First-principles data

Co$_{3}$Si (cobalt silicide) (#194), substitutional Ta on the Co site (TaCo), 1 of 18 replaced / AM05 (remark: doubtful: it includes the strain energy of another functional's geometry) / substitutional energy 0.14 eV
AuGaSe$_{2}$ (gold gallium selenide) (#84), neutral Au-on-Se antisite (AuSe), 32-atom host supercell / DFT-PBEsol (remark: doubtful: the moment doesn't fit the electron count, so bands are partly filled on this k-mesh) / net spin magnetisation per cell 0.749 μB / largest local spin magnetic moment μ$_{spin}$ 0.063 μB
In$_{3}$Cu$_{2}$Co$_{2}$Sb$_{3}$ (indium copper cobalt antimonide) (#156), (11$\bar{2}$0)-oriented surface, film 6.2 angstroms in thickness / DFT-PBEsol / WF 4.21 eV
TiTaCo$_{2}$ intermetallic (#123), neutral Ta vacancy (VTa), 32-atom host supercell / MGGAC / density of electronic states g(E) within roughly 0.4 eV on either side of the Fermi level 0.910 states/eV per atom
AuInSn intermetallic (#216), (110)-oriented surface, film 7.0 angstroms in thickness / DFT-HSE06 / density of electronic states g(E) within roughly 0.2 eV on either side of the Fermi level 0.534 states/eV per atom
Pt$_{2}$Cu$_{3}$Zn$_{3}$ intermetallic (#47), neutral Zn vacancy (VZn) (site 2 of 3), 32-atom host supercell, chemical potentials taken from the elemental phases / SevenNet-l3i5 (machine-learned potential) / formation energy 1.23 eV
skutterudite RhP$_{3}$, substitutional Ru on the Rh site (RuRh), 1 of 8 replaced / PET-OMat-S (machine-learned potential) / substitutional energy 0.43 eV
MgPb$_{5}$S$_{2}$Se$_{4}$ (#2) / DFT-HSE06 / computed largest gap near E$_{F}$ 1.136 eV / computed ε(lowest unoccupied) − ε(highest occupied) 1.136 eV
Mg5Al9 (R-3m), neutral Al vacancy (site 3 of 3), 56-atom cell / DFT-r2SCAN (remark: doubtful: the cell, or its vacuum, may be too small for this result) / average outward breathing displacement of the defect's nearest neighbours -0.032 Å / displacement d$_{max}$ of the most displaced host atom 0.468 Å
Pt$_{2}$NiAg intermetallic, (11$\bar{2}$0) thin film, ≈8-Å-thick layer / DFT-HSE06 / net spin moment 0.47 Bohr magnetons per atom
MgZrRhAl intermetallic (#216), substitutional Hg on the Al site (HgAl), 1 of 8 replaced / PBEsol+D3(BJ)-ATM / substitutional energy 1.00 eV
Cs$_{2}$La$_{2}$Bi$_{2}$S (cesium lanthanum bismuth sulfide) (#139) / DFT-r2SCAN / V/N 44.2 Å³ per atom
V4CrCo (P4/mmm), (110) surface, 6.1 Å film / r²SCAN+rVV10 (remark: doubtful) / computed E$_{g}$ 0.00 eV
La$_{3}$RhPt$_{2}$Sn$_{3}$ intermetallic (#189), (10$\bar{1}$0)-oriented surface, film 6.6 angstroms in thickness / DFT-r2SCAN / average distance from each atom to its closest neighbor 2.876 Å / film thickness t from the outermost nuclear positions 5.173 Å / separation of the closest pair of atoms 2.689 Å
Sc$_{3}$RhPd$_{2}$Ga$_{3}$ intermetallic (#189) / SevenNet-0 (machine-learned potential) / V/N 17.2 Å³ per atom
Zr$_{2}$Sn$_{2}$S$_{3}$Se$_{5}$ (#156), substitutional As on the Se site (AsSe) (site 2 of 5), 1 of 20 replaced / rVV10 (remark: doubtful: the moment doesn't fit the electron count, so bands are partly filled on this k-mesh) / computed ε(lowest unoccupied) − ε(highest occupied) 0.000 eV